Ir2Mg9Te59O130 [P1] / r2SCAN / volumetric mass density 5.91 g/cm3 / energy relative to competing phases 17 meV per atom / crystal binding energy relative to isolated atoms 3.90 eV per atom
KZr4In3 [P-4m2] / r²SCAN+rVV10 / volumetric mass density 5.46 g/cm3 / energy relative to competing phases 150 meV per atom / crystal binding energy relative to isolated atoms 4.31 eV per atom / electronic density of states at the Fermi level N(EF) 0.89 per eV per atom
PdIn16Ge7S32 [C2/m] / r²SCANh / volumetric mass density 4.58 g/cm3 / energy relative to competing phases 109 meV per atom
Mn2Os3Si [P-62m] / r2SCAN / volumetric mass density 14.52 g/cm3 / energy relative to competing phases 181 meV per atom / crystal binding energy relative to isolated atoms 5.94 eV per atom / electronic density of states at the Fermi level N(EF) 0.67 per eV per atom
GaCuPt2 [P4/mmm] / r2SCAN / volumetric mass density 15.57 g/cm3 / energy relative to competing phases 6 meV per atom / crystal binding energy relative to isolated atoms 5.02 eV per atom / electronic density of states at the Fermi level N(EF) 0.19 per eV per atom
Cs2HgSnS4 [P2/c] / r²SCAN+rVV10 / volumetric mass density 4.47 g/cm3 / energy relative to competing phases 37 meV per atom / crystal binding energy relative to isolated atoms 3.15 eV per atom
Y16Sn15 [Pmm2], no spin / r2SCAN / volumetric mass density 6.08 g/cm3 / crystal binding energy relative to isolated atoms 4.50 eV per atom / electronic density of states at the Fermi level N(EF) 0.59 per eV per atom
body-centered cubic vanadium / r2SCAN / volumetric mass density 6.38 g/cm3 / energy relative to competing phases -1 meV per atom / crystal binding energy relative to isolated atoms 4.65 eV per atom / electronic density of states at the Fermi level N(EF) 1.67 per eV per atom [measured: density = 6110 kg/m³ (bcc, 292 K), cohesive energy = 123 kcal/mol (298 K)]
LaPd5Cu2 [I4/mmm] / r2SCAN / volumetric mass density 10.41 g/cm3 / energy relative to competing phases 20 meV per atom / crystal binding energy relative to isolated atoms 4.49 eV per atom / electronic density of states at the Fermi level N(EF) 0.26 per eV per atom
Bi19Sb5Se36 [Pm], no spin / r²SCAN+rVV10 / volumetric mass density 7.02 g/cm3 / crystal binding energy relative to isolated atoms 3.04 eV per atom
Sc3LuGd4O12 [P-1] / r2SCAN / volumetric mass density 6.70 g/cm3 / energy relative to competing phases 50 meV per atom / crystal binding energy relative to isolated atoms 7.08 eV per atom
InAs3O9 [R-3m] / r²SCAN+rVV10 / volumetric mass density 5.70 g/cm3 / energy relative to competing phases -11 meV per atom / crystal binding energy relative to isolated atoms 4.34 eV per atom